DFT results

* Hf3Si3N8 (C2): GLLB-SC electron effective mass 0.73 mₑ
* PdCo2Ni (P21/m), +2% biaxial strain in the (100) plane: rSCAN magnetization M 1.2 μ_B/atom